Pb3Ba in No. 166
functional: DFT (r2SCAN)
bulk elastic modulus: 32 GPa